When CoNi₂ (I4/mmm) (biaxial ε∥ = +0.5%, (001) plane) is calculated with r2SCAN, the lowest optical phonon frequency at Γ (imaginary shown as negative) is 184.3 cm-1.

When Ta₄CN₃ (Pm) is calculated with PBEsol, the lowest optical phonon frequency at Γ (imaginary shown as negative) is 93.39 cm-1, the EPC constant λ is 1.148 and the mean free path le of conduction electrons at room temperature is 2.002 nm.

We ran r2SCAN on monoclinic Ag₂CO₃ (biaxial ε∥ = -1.5%, (010) plane) and found that its lowest optical phonon frequency at Γ (imaginary shown as negative) is 19.22 cm-1.

We ran PBEsol on V₆Mo (R3̄) and found that its lowest optical phonon frequency at Γ (imaginary shown as negative) is 160.9 cm-1.

When ordered Hg₀.₅Zn₀.₅S₀.₅Te₀.₅ (I2₁2₁2₁) is calculated with r2SCAN, the lowest optical phonon frequency at Γ (imaginary shown as negative) is 31.48 cm-1, the κl,avg (300 K) is 1.359 W/m-K and the mean phonon thermal conductivity κph at room temperature, excluding phonon-isotope scattering is 1.370 W/m-K.

When MgZrNi₂ (Fm3̄m) (+0.75% [001]/[110] shear strain) is calculated with vdW-DF2, the lowest optical phonon frequency at Γ (imaginary shown as negative) is 110.6 cm-1.

We ran PBEsol on ZnGa₂SnAs₄ (I4̄2m) and found that its lowest optical phonon frequency at Γ (imaginary shown as negative) is 65.46 cm-1, its κl,avg (300 K) is 19.12 W/m-K, its lattice thermal conductivity in the c direction at room temperature is 19.42 W/m-K and its mean phonon thermal conductivity κph at room temperature, excluding phonon-isotope scattering is 19.61 W/m-K.

We ran PBEsol on AlLaAgIn (F4̄3m) and found that its lowest optical phonon frequency at Γ (imaginary shown as negative) is 85.75 cm-1.

When CuBrCl (P2₁/m) is calculated with HSE06+D3(BJ) (remark: doubtful), the lowest optical phonon frequency at Γ (imaginary shown as negative) is 47.74 cm-1.

When ordered Mg₀.₄Zn₀.₆S₀.₈Te₀.₂ (R3m) (biaxial ε∥ = +1.5%, (0001) plane) is calculated with r2SCAN, the lowest optical phonon frequency at Γ (imaginary shown as negative) is 32.12 cm-1.

We ran HSE06 on Hf₃MoSi₂ (Cmmm) and found that its lowest optical phonon frequency at Γ (imaginary shown as negative) is 100.5 cm-1.

We ran HSE06 on CoN (F4̄3m) (uniaxial [110] strain of -4.5%) and found that its lowest optical phonon frequency at Γ (imaginary shown as negative) is 643.5 cm-1.

We ran HSE06 on ordered In₀.₇₅Al₀.₂₅As (R3m) and found that its lowest optical phonon frequency at Γ (imaginary shown as negative) is 39.48 cm-1.

When PtCl₃I (C2/m) (biaxial ε∥ = +2.4%, (001) plane) is calculated with rVV10, the lowest optical phonon frequency at Γ (imaginary shown as negative) is 41.61 cm-1.

When Cu₃ZnGa₂ (P4/mmm) is calculated with HSE06, the lowest optical phonon frequency at Γ (imaginary shown as negative) is 77.55 cm-1.

We ran PBEsol on NiAs-type NbS (P6₃/mmc) (uniaxial [11̄00] strain of +2%) and found that its lowest optical phonon frequency at Γ (imaginary shown as negative) is 148.7 cm-1.